NiSi (Pnma, No. 62), Ga randomly substituted for Si, Si-site fraction 24%, overall site fraction 12.0/100 by DFT (PBEsol) (remark: a cell changed shape, which a film might not allow) -> typical distance from Ga to the nearest Ga 3.15 Å, typical distance from Ga to the nearest Si 2.68 Å, typical distance from Ga to the nearest Ni 2.35 Å, typical distance from Si to the nearest Si 2.64 Å, typical distance from Si to the nearest Ni 2.27 Å, typical distance from Ni to the nearest Ni 2.63 Å